Computed values

- MnFePtNi5 [Immm], +2% uniaxial strain along [001]: DFT-LDA theoretical E_gap 0.00 eV
- Pb2ZrTiO6 [Pmm2], +0.75% biaxial strain in the (010) plane: PBE0 theoretical E_gap 4.10 eV
- SnPbO2 [Cm]: DFT-LDA theoretical E_gap 1.33 eV
- LiLa2FeO6 [R-3], -1.2% biaxial strain in the (0001) plane: r2SCAN meta-GGA (remark: doubtful: two programs disagree under PBEsol) theoretical E_gap 1.15 eV